First-principles data

## α-cristobalite SiO2(101) with 4.9 single silanols per nm², O atom (in C3H7O2Si; bonded to C and Si) of the adsorbed product of the step O-SiMe2(NMe2)* + HCOOH → O-SiMe2(O2CH)* + HNMe2 (earlier: SiMe2(NMe2)2 binds at O-H and loses NMe2 as HNMe2), coverage 0.61 per nm²
r²SCAN+rVV10 results
remark: the product may have lower forms
bond length O-C: 1.31 Å
bond length O-Si: 1.73 Å
height above the adsorbate-free surface's top heavy atom: 2.3 Å